First-principles data

When an O atom (bonded to 3 Ga at 1.84 to 1.91 Å) in amorphous Ga-Zn mixed oxide with a molar Ga-to-Zn ratio of 2:1 (defect-free, quenched sample 8) is calculated with r²SCAN (remark: such values missed their lab check; a learned potential made the glass), the C_Q(¹⁷O) is 5.20 MHz and the electric-field-gradient (EFG) asymmetry η is 0.51.

When an O atom (bonded to 4 Zn; 2.85 Å from the defect) at an O vacancy holding one H (charge +1; as H on metal; the missing O was bonded to 1 Ga and 3 Zn; nearest metals Zn at 1.9 Å, Ga at 2.0 Å, Zn at 2.0 Å, Zn at 2.4 Å and Zn at 3.1 Å) in amorphous Ga-Zn mixed oxide with a molar Ga-to-Zn ratio of 1:5 is calculated with LAK on r2SCAN geometries (remark: such values missed their lab check; a learned potential made the glass; the sign means little, as η is near 1), the C_Q(¹⁷O) is -3.07 MHz.

When an O atom (neighbours Zn at 1.94 Å (which has 4 O), Zn at 2.13 Å (4 O), In at 2.14 Å (6 O), In at 2.22 Å (3 O); 2.91 Å from the defect) at an O vacancy with one H 2.6 Å away (charge -1; as H on metal; the missing O was bonded to 2 In and 1 Zn; the metals nearest to the vacant site are In at 1.5 Å, In at 1.9 Å, Zn at 3.3 Å, Zn at 3.4 Å and Zn at 3.5 Å) in amorphous InGaZnO4 of low density (5.53 g/cm³) is calculated with LAK on r2SCAN geometries (remark: such values missed their lab check; a learned potential made the glass; the structure isn't a minimum in HSE06; metals trap two of the electrons, and in HSE06 such forms are almost never as stable as charge +1), the C_Q(¹⁷O) is 1.73 MHz and the electric-field-gradient (EFG) asymmetry η is 0.60.

We ran HSE06 on r2SCAN geometries on an O atom (bonded to 3 In and 1 Zn at 2.06 to 2.18 Å) in amorphous In-Ga-Zn-O (In:Ga:Zn = 2:1:2) (defect-free, quenched sample 5) (remark: such values missed their lab check; a learned potential made the glass) and found that its C_Q(¹⁷O) is -2.25 MHz.

When an O atom (bonded to 1 In and 3 Zn; 3.21 Å from the defect) at interstitial H (charge -1; as H on metal; nearest metals In at 1.8 Å, Zn at 2.5 Å, Zn at 2.6 Å, Zn at 2.7 Å and Zn at 3.2 Å) in amorphous In-Zn mixed oxide with a molar In-to-Zn ratio of 1:3 is calculated with HSE06 on r2SCAN geometries (remark: such values missed their lab check; a learned potential made the glass; usually not the lowest form at this charge), the C_Q(¹⁷O) is -2.58 MHz.

We ran HSE06 on r2SCAN geometries on an O atom (bonded to 2 Ga and 1 Zn; 3.09 Å from the defect) at interstitial H (charge -1; as H on metal; nearest metals Ga at 1.6 Å, Zn at 1.8 Å, Ga at 2.8 Å, Ga at 2.9 Å and Ga at 3.0 Å) in amorphous In-Ga-Zn oxide (In:Ga:Zn = 1:4:1) (remark: such values missed their lab check; a learned potential made the glass; usually not the lowest form at this charge) and found that its C_Q(¹⁷O) is 5.75 MHz.

We ran LAK on r2SCAN geometries on an O atom (bonded to 1 In and 2 Ga; 2.92 Å from the defect) at an O vacancy holding one H (charge +1; as H on metal; the missing O was bonded to 3 Ga; nearest metals Ga at 1.8 Å, Ga at 2.0 Å, Ga at 2.1 Å, Ga at 3.1 Å and Ga at 3.6 Å) in amorphous In-Ga mixed oxide with a molar In-to-Ga ratio of 1:5 (remark: such values missed their lab check; a learned potential made the glass) and found that its C_Q(¹⁷O) is 4.72 MHz.

We ran r²SCAN on an O atom (bonded to 4 In; to 3 In without the defect; 2.61 Å from the defect) at interstitial H (charge -1; as H on metal; nearest metals Ga at 1.8 Å, In at 1.9 Å, Zn at 3.0 Å, In at 3.4 Å and In at 3.4 Å) in amorphous In-Ga-Zn oxide (In:Ga:Zn = 3:1:1) (remark: such values missed their lab check; a learned potential made the glass; usually not the lowest form at this charge; the sign means little, as η is near 1) and found that its C_Q(¹⁷O) is -2.96 MHz and its electric-field-gradient (EFG) asymmetry η is 0.95.

We ran LAK on r2SCAN geometries on an O atom (bonded to 2 In and 2 Zn; 2.88 Å from the defect) at an O vacancy holding one H (charge -1; as H on metal; the missing O was bonded to 3 In; nearest metals In at 1.8 Å, In at 2.0 Å, In at 3.0 Å, In at 3.5 Å and Zn at 3.5 Å) in amorphous In-Zn mixed oxide with a molar In-to-Zn ratio of 2:1 (remark: such values missed their lab check; a learned potential made the glass; it may ionize in a larger cell; metals trap two of the electrons, and in HSE06 such forms are almost never as stable as charge +1; includes a lasting rearrangement of the glass; the sign means little, as η is near 1) and found that its C_Q(¹⁷O) is -2.19 MHz.

We ran r²SCAN on an O atom (bonded to 2 In and 2 Zn; to 2 In and 1 Zn without the defect; 3.53 Å from the defect) at interstitial H (charge +1; as a hydroxyl; nearest metals Zn at 2.3 Å, Zn at 2.5 Å, In at 2.7 Å, In at 2.7 Å and In at 2.7 Å) in amorphous In-Zn mixed oxide with a molar In-to-Zn ratio of 1:2 (remark: such values missed their lab check; a learned potential made the glass) and found that its C_Q(¹⁷O) is -2.59 MHz and its electric-field-gradient (EFG) asymmetry η is 0.86.

We ran LAK on r2SCAN geometries on an O atom (bonded to 3 Ga; 3.24 Å from the defect) at an O vacancy with one H 3.2 Å away (charge -1; as H on metal; the missing O was bonded to 3 In and 1 Ga; the metals nearest to the vacant site are Ga at 1.7 Å, In at 1.8 Å, In at 2.5 Å, Ga at 3.6 Å and Ga at 3.7 Å) in amorphous In-Ga mixed oxide with a molar In-to-Ga ratio of 1:1 (remark: such values missed their lab check; a learned potential made the glass; metals trap two of the electrons, and in HSE06 such forms are almost never as stable as charge +1) and found that its C_Q(¹⁷O) is 4.70 MHz.

We ran HSE06 on r2SCAN geometries on an O atom (bonded to 1 In, 1 Ga and 2 Zn; 2.78 Å from the defect) at interstitial H (charge -1; as H on metal; nearest metals Zn at 1.6 Å, In at 1.9 Å, Ga at 2.8 Å, In at 2.9 Å and Ga at 3.0 Å) in amorphous In-Ga-Zn-O (In:Ga:Zn = 4:1:1) (remark: such values missed their lab check; a learned potential made the glass; usually not the lowest form at this charge; includes a lasting rearrangement of the glass) and found that its C_Q(¹⁷O) is 2.63 MHz.

We ran LAK on r2SCAN geometries on an O atom (bonded to 3 In; to 4 In without the defect; 3.65 Å from the defect) at interstitial H (charge -1; as a hydroxyl; nearest metals In at 2.7 Å, In at 2.7 Å, In at 2.9 Å, In at 3.3 Å and In at 3.3 Å) in amorphous In-Zn mixed oxide with a molar In-to-Zn ratio of 5:1 (remark: such values missed their lab check; a learned potential made the glass; metals trap two of the electrons, and in HSE06 such forms are almost never as stable as charge +1; includes a lasting rearrangement of the glass) and found that its C_Q(¹⁷O) is 5.81 MHz.

We ran LAK on r2SCAN geometries on an O atom (bonded to 1 Ga and 3 Zn; 3.44 Å from the defect) at interstitial H (charge +1; as a hydroxyl; nearest metals Zn at 2.3 Å, Zn at 2.4 Å, Zn at 2.8 Å, Zn at 2.9 Å and In at 2.9 Å) in amorphous In-Ga-Zn-O (In:Ga:Zn = 1:3:6) (remark: such values missed their lab check; a learned potential made the glass) and found that its C_Q(¹⁷O) is -2.04 MHz.

When an O atom (bonded to 2 In and 1 Ga; 2.45 Å from the defect) at an O vacancy holding one H (charge -1; as H on metal; the missing O was bonded to 2 In and 1 Ga; nearest metals In at 1.8 Å, In at 1.8 Å, Ga at 2.1 Å, In at 3.1 Å and Ga at 3.2 Å) in amorphous In-Ga-Zn-O (In:Ga:Zn = 4:2:3) is calculated with HSE06 on r2SCAN geometries (remark: such values missed their lab check; a learned potential made the glass; it may ionize in a larger cell; metals trap two of the electrons, and in HSE06 such forms are almost never as stable as charge +1), the C_Q(¹⁷O) is 3.51 MHz.

When an O atom (bonded to 1 Ga and 2 Zn; to 1 Ga and 3 Zn without the defect; 2.76 Å from the defect) at an O vacancy with one H 2.8 Å away (charge -1; as H on metal; the missing O was bonded to 3 Ga; the metals nearest to the vacant site are Ga at 1.5 Å, Ga at 1.6 Å, Ga at 2.5 Å, Zn at 3.3 Å and Zn at 3.7 Å) in amorphous Ga-Zn mixed oxide with a molar Ga-to-Zn ratio of 1:2 is calculated with HSE06 on r2SCAN geometries (remark: such values missed their lab check; a learned potential made the glass; metals trap two of the electrons, and in HSE06 such forms are almost never as stable as charge +1), the C_Q(¹⁷O) is 5.60 MHz.

When an O atom (bonded to 3 In and 1 Ga at 1.91 to 2.23 Å) in amorphous In-Ga-Zn-O (In:Ga:Zn = 3:2:1) (defect-free, quenched sample 4) is calculated with r²SCAN (remark: such values missed their lab check; a learned potential made the glass; the sign means little, as η is near 1), the C_Q(¹⁷O) is 1.93 MHz and the electric-field-gradient (EFG) asymmetry η is 0.90.

When an O atom (bonded to 2 In and 2 Zn; 3.40 Å from the defect) at an O vacancy holding one H (charge -1; as H on metal; the missing O was bonded to 1 In and 3 Zn; nearest metals Zn at 1.6 Å, Zn at 1.9 Å, In at 2.1 Å, Zn at 2.5 Å and Zn at 3.1 Å) in amorphous In-Zn mixed oxide with a molar In-to-Zn ratio of 1:5 is calculated with HSE06 on r2SCAN geometries (remark: such values missed their lab check; a learned potential made the glass; it may ionize in a larger cell; metals trap two of the electrons, and in HSE06 such forms are almost never as stable as charge +1; the sign means little, as η is near 1), the C_Q(¹⁷O) is -2.91 MHz.

We ran HSE06 on r2SCAN geometries on an O atom (bonded to 2 In and 2 Zn; 3.87 Å from the defect) at interstitial H (charge +1; as a hydroxyl; nearest metals Ga at 2.4 Å, Zn at 2.5 Å, Ga at 2.7 Å, Zn at 2.8 Å and In at 2.9 Å) in amorphous In-Ga-Zn oxide (In:Ga:Zn = 1:1:2) (remark: such values missed their lab check; a learned potential made the glass) and found that its C_Q(¹⁷O) is 1.84 MHz.

We ran LAK on r2SCAN geometries on an O atom (bonded to 2 In and 2 Ga; 3.16 Å from the defect) at an O vacancy holding one H (charge -1; as H on metal; the missing O was bonded to 2 In and 1 Ga; nearest metals In at 1.6 Å, Ga at 1.8 Å, In at 2.5 Å, Ga at 3.1 Å and Ga at 3.3 Å) in amorphous In-Ga mixed oxide with a molar In-to-Ga ratio of 1:2 (remark: such values missed their lab check; a learned potential made the glass; metals trap two of the electrons, and in HSE06 such forms are almost never as stable as charge +1) and found that its C_Q(¹⁷O) is 2.26 MHz.

When an O atom (bonded to 2 Ga and 1 Zn; 2.91 Å from the defect) at interstitial H (charge -1; as H on metal; nearest metals Zn at 1.7 Å, Zn at 1.7 Å, Zn at 3.2 Å, Ga at 3.3 Å and Ga at 3.3 Å) in amorphous Ga-Zn mixed oxide with a molar Ga-to-Zn ratio of 1:1 is calculated with LAK on r2SCAN geometries (remark: such values missed their lab check; a learned potential made the glass; usually not the lowest form at this charge), the C_Q(¹⁷O) is 5.74 MHz.

We ran LAK on r2SCAN geometries on an O atom (of a hydroxyl; neighbours In at 2.13 Å (which has 6 O), In at 2.29 Å (6 O), In at 2.31 Å (5 O); H at 0.989 Å; 0.99 Å from the defect) at interstitial H (charge +1; as a hydroxyl; nearest metals In at 2.3 Å, In at 2.6 Å, In at 2.7 Å, In at 2.7 Å and Ga at 3.0 Å) in amorphous In-Ga mixed oxide with a molar In-to-Ga ratio of 2:1 (remark: such values missed their lab check; a learned potential made the glass; the sign means little, as η is near 1) and found that its C_Q(¹⁷O) is -4.57 MHz and its electric-field-gradient (EFG) asymmetry η is 0.82.

We ran r²SCAN on an O atom (bonded to 3 In at 2.05 to 2.10 Å) in amorphous In-Ga-Zn-O (In:Ga:Zn = 2:1:3) (defect-free, quenched sample 7) (remark: such values missed their lab check; a learned potential made the glass) and found that its C_Q(¹⁷O) is 5.54 MHz and its electric-field-gradient (EFG) asymmetry η is 0.23.

We ran HSE06 on r2SCAN geometries on an O atom (bonded to 2 In and 1 Ga; 2.40 Å from the defect) at an O vacancy with one H 3.9 Å away (charge -1; as H on metal; the missing O was bonded to 1 In, 2 Ga and 1 Zn; the metals nearest to the vacant site are Ga at 1.8 Å, In at 2.0 Å, In at 2.2 Å, Zn at 2.5 Å and In at 3.2 Å) in amorphous In-Ga-Zn oxide (In:Ga:Zn = 1:2:1) (remark: such values missed their lab check; a learned potential made the glass; the structure isn't a minimum in HSE06; metals trap two of the electrons, and in HSE06 such forms are almost never as stable as charge +1) and found that its C_Q(¹⁷O) is 3.94 MHz.